## LuYLi₆As₄ (No. 12)
PET-MAD-S 1.6+D3(BJ) (machine-learned potential) results
isotropic aggregate VS: 3.100 km s⁻¹
Debye temperature derived from elastic moduli: 398.6 K

## AuRbSe₂O₈ (No. 2)
PBE0 results
calculated band gap: 4.4 eV